Computed values

GaAl2 (P-3m1), B substituting for Ga, 1 in 9; rev-vdW-DF2 (remark: doubtful); N(E) within ~0.4 eV of E_F: 0.338 states/eV per atom